Calculated properties

| Crystal | Space group | Case | Functional | Result |
|---|---|---|---|---|
| Mn2FeF8 | I-42m | - | r2SCAN+U | Fermi-level DOS projected onto Mn 3d orbitals (per eV per Mn atom) 0.51; Fermi-level DOS projected onto Fe 3d orbitals (per eV per Fe atom) 0.064; Fermi-level DOS projected onto F 2p orbitals (per eV per F atom) 0.060 |
| C12H8Cl4N2 | #15 | - | r2SCAN+rVV10 | calculated band gap 3.02 eV |
| Cu1 Gd2 Rb1 S3 Se1 | #63 | - | r2SCAN | m*_h,a 0.42 m_0; m_h* (∥ c) 1.6 m_0; hole eff. mass (b direction) 12 m_0 |
| Ag1 O13 P4 Ta1 | #19 | - | r2SCAN | shortest P–O distance 1.46 Å; shortest Ta–O distance 1.92 Å; shortest Ag–O distance 2.42 Å |
| La10Ru2Br15 | P-1 | - | r2SCAN+rVV10 | largest local spin moment inside an integration sphere 0.27 Bohr magnetons |
| Al2 Ge4 Sc3 | #12 | - | r2SCAN | optical absorption per unit volume of a small spherical particle in water between 400 and 700 nm 12 μm²/μm³; optical absorption per unit volume of a small spherical particle in water between 700 and 1350 nm 4.2 μm²/μm³ |
| NaCdVO4 | Cmcm | - | r2SCAN+SOC | SOC-induced valence-band spin splitting 0.00 meV; spin-splitting parameter α of the valence band 0.00 eV Å; conduction band spin-splitting energy 0.00 meV; coefficient α of the linear-in-k spin splitting in the conduction band 0.00 eV Å |
| MgZnSnO4 | Imma | - | r2SCAN+SOC | r2SCAN gap with SOC 2.81 eV |
| Bi3 Sb1 Se3 | #11 | - | r2SCAN+rVV10 | mean atomic volume 32.0 Å³ per atom |
| Al1 Cu1 Ru2 Sc4 | #166 | - | r2SCAN | C11 187 GPa; C12 93.0 GPa; C13 82.3 GPa; C33 199 GPa; C44 40.1 GPa; C14 -12.6 GPa |
| Au1 Si3 Sr1 | #107 | - | r2SCAN | electric field gradient V_zz at Sr 2.03 ×10²¹ V/m²; Sr-site field-gradient asymmetry parameter 0.00; magnitude of the Sr quadrupole coupling constant 15.0 MHz; highest NQR transition frequency for Sr 2.49 MHz |
| Bi3 Ga1 O6 | #36 | - | HSE06 | calculated band gap 3.69 eV |
| CsAcTiO4 | P21/m | - | r2SCAN | energy separation between the two highest valence bands 0.00 eV |
| Ca1 Mg2 Sn2 Zn2 | #166 | - | r2SCAN | mean Bader atomic volume of calcium 16.2 Å^3; mean Bader atomic volume of magnesium 6.7 Å^3; mean Bader atomic volume of zinc 22.3 Å^3; mean Bader atomic volume of tin 41.6 Å^3 |
| Co1 Ni1 Ti2 | #123 | - | r2SCAN | dip position in the reflection spectrum 630 nm; dip reflectance 39 % |
| Ba1 Ca2 Rh1 Sr1 | #123 | - | r2SCAN | net magnetization 0.027 T; DOS spin polarization at E_F -2 % |
| Fe3Te4 | R-3 | - | r2SCAN | mean Bader atomic volume of iron 11.8 Å^3; mean Bader atomic volume of tellurium 32.0 Å^3 |
| O9 Ru2 Sr3 Zn1 | #164 | - | r2SCAN | shortest Ru–O distance 1.89 Å; shortest Zn–O distance 2.04 Å; shortest Sr–O distance 2.77 Å |
| Ag1 F1 Sr1 Te1 | #129 | - | HSE06 | calculated band gap 2.22 eV |
| MnRuSn4 | I4/mcm | 119Sn Mössbauer spectrum | r2SCAN | Sn isomer shift δ (vs. CaSnO3 or SnO2) 2.02 mm/s; tin quadrupole splitting Δ 0.85 mm/s; electric field gradient V_zz at Sn -9.51 ×10²¹ V/m²; Sn-site field-gradient asymmetry parameter 0.71 |
| Ba1 S3 Ta1 | #221 | - | r2SCAN | Fermi-level density of states 0.25 per eV per atom |
| La2Mg15In2 | R-3m | - | r2SCAN | dip position in the reflection spectrum 490 nm; dip reflectance 69 % |
| Al1 La1 Sn2 | #123 | - | r2SCAN | magnitude of the Al quadrupole coupling constant 6.86 MHz; highest NQR transition frequency for Al 2.06 MHz; electric field gradient V_zz at Sn 16.7 ×10²¹ V/m²; Sn-site field-gradient asymmetry parameter 0.57 |
| Li2 Na1 S6 Sc3 | #12 | - | r2SCAN | mean Bader atomic volume of sodium 8.3 Å^3; mean Bader atomic volume of lithium 3.9 Å^3; mean Bader atomic volume of scandium 10.0 Å^3; mean Bader atomic volume of sulfur 29.8 Å^3 |